{"compound": "AlN", "system": "C_{N}-Mg_{Al} associate, charge -1, spin 1/2, about C3v symmetry, nucleus: Al with 3 N at 1.89 to 1.92 Å and 1 C at 1.91 Å, 1.91 Å from the atom with the most spin, mean of 3 alike", "method": "PBEsol on HSE06 geometries", "remark": "the isotropic part lacks core polarization", "isotropic ²⁷Al hyperfine coupling a [MHz]": -24.2, "axial ²⁷Al hyperfine coupling b (A∥ = a + 2b) [MHz]": 1.68}